Simulation summary

Compound; Symmetry; System; Functional; Remark; Result
zinc sulphide (ZnS); F-43m; tensile axis ∥ [110], all other σij = 0; r2SCAN meta-GGA; -; "volume strain εV in tension at ε = 30% 2.6 %; volume strain εV in tension at ε = 32.5% 1.8 %"
amorphous In-Ga-Zn oxide (In:Ga:Zn = 1:3:2); -; "O atom (bonded to 2 Ga and 1 Zn; to 1 In, 2 Ga and 1 Zn without the defect; 3.04 Å from the defect) at interstitial H (charge +1; as a hydroxyl; nearest metals Zn at 2.2 Å, Zn at 2.4 Å, In at 2.6 Å, Zn at 2.6 Å and Ga at 2.9 Å)"; LAK on r2SCAN geometries; "such values missed their lab check; a learned potential made the glass"; ¹⁷O quadrupolar coupling constant C_Q 3.69 MHz
Si2H6* on Mo3Si(110) (Si-terminated) with 7.4 Br per nm² pre-adsorbed; -; simulation cell of 1.35 nm² in the surface plane; optB88-vdW//rev-vdW-DF2; the same calculation in rev-vdW-DF2 missed its lab check on clean surfaces; E_ads (negative if bound) -0.41 eV
LaAlO3 glass; -; reaction La-O + H2 → La-H + H-O of one molecule with one La-O bond, at a representative 2.5 Å La–O bond, with the attacked La coordinated by 8 O, and the leaving O by 1 Al and 3 La at 92°, 98° and 104° to that bond; PBE0-D3(BJ) on r2SCAN+rVV10 geometries; "a learned potential made the glass; leaves out any barrier to the bond's final parting"; calculated gamma-point energy gap of the simulation cell at the TS geometry 5.61 eV
AlSb (space group F-43m) doped with 5.4×10²⁰ cm⁻³ C occupying 3.12% of the Al sublattice; -; non-SOC calculation, ordered array of charge-neutral dopants, undoped r2SCAN+rVV10 cell parameters; LAK on r2SCAN geometries; not checked against measurements; "doping-induced shift of the lowest sublevel of the split conduction band edge (majority spin) -0.036 eV; majority-spin spectral weight of the lowest CBM sublevel 69 %; change in energy on doping of the second-lowest component of the split majority-spin conduction band edge 0.124 eV; second-lowest split CB-edge level spectral weight, majority spin 23 %"
the aqueous cleavage of the Ge-Si bond of GeH2(OH)-SiH3 (a cluster model of SiGe) by HF2⁻ with NH4⁺; -; 3 further explicit waters, etchant at 1 mol/L, its parts already together, direct path with no adduct; PBE0-D3(BJ)/SMD//B3LYP-D4; this method missed its lab check; "complexation free energy at 25 °C (reactant complex minus separated reactants) 16.6 kJ/mol; transition-state free energy relative to infinitely separated reactants at 25 °C (Ge–F bond forms as Ge–Si bond breaks, with H transfer) 147.6 kJ/mol; ΔGPC relative to isolated reactants (T = 25 °C) 2.6 kJ/mol"
zinc blende Si0.5Ge0.5; F-43m; B_Ge-F_i pair, an ordered alloy, charge -1, spin 1/2, about Cs symmetry, nucleus: Ge with 1 F at 2.24 Å and 3 Si at 2.35 to 2.36 Å, with the most spin; PBEsol on HSE06 geometries; "this charge is never the stable one; probably depends on the cell's size; the isotropic part lacks core polarization"; "⁷³Ge Fermi contact hyperfine interaction -53.8 MHz; anisotropic ⁷³Ge hyperfine coupling constant b (A∥ = a + 2b) -10.9 MHz"
Pt single adatom on one-layer WS2, 1.5% biaxial stretch; -; -; GGA-PBEsol; the same calculation in r2SCAN+rVV10 missed its lab check on metal adatoms; adatom adsorption energy E_ads (gas-phase atom as zero, negative if bound) -3.437 eV